Calculated properties

[rev-vdW-DF2] trigonal Ca₂Au₂PSb (space group P3m1, No. 156), (112̄0) surface plane, 4.4 Å film: calculated bandgap = 0.61 eV
[HSE12s] Mg₈Ag₆Sn, (101̄1)-oriented film, about 13 Å thick (on the ordered crystal's own axes): calculated bandgap = 0.00 eV
[DFT (LDA)] Rh4PdGa5 (space group P4/mmm), (101) surface, 11.6 Å film: calculated bandgap = 0.00 eV
[DFT-HSE06] trigonal BaTa₂O₆ (space group P3̄1m, No. 162), (112̄0) surface plane, 10.7 Å film: calculated bandgap = 5.68 eV [experiment: bulk BaTa2O6 (orthorhombic): band gap = 4.1 eV]